First-principles data

DFT (LDA) predicts that LaNaO2 in R-3m has a volume of 19.4 Å³/atom.

rev-vdW-DF2 gives GaAl2BN4 in Pmm2 (at 4 GPa) a volume of 12.1 Å³/atom.

MACE-MPA-0 (machine-learned potential) gives Sr$_2$AlTaO$_6$ (strontium aluminum tantalate) in No. 123 a volume of 12.4 Å³/atom.

DFT (PBE) gives Ag3 In1 O2 in No. 51 a volume of 20.0 Å³/atom.